cubic In$_8$IrCu$_3$ [Pm$\bar{3}$m] / PET-OMat-S (machine-learned potential) / bulk modulus B$_0$ 60 GPa